Calculated properties

1. MnCo2ZnF8 in Pm, #6: HSEsol (remark: doubtful: it includes the strain energy of another functional's geometry) energy of mixing from Co3ZnF8 and Mn3ZnF8 in the P2/m structure 1.955 meV/atom
2. Mn2CoZnF8 in P2/m, #10: PBE+U (remark: doubtful: it includes the strain energy of another functional's geometry) energy of mixing from Co3ZnF8 and Mn3ZnF8 in the P2/m structure 1.953 meV/atom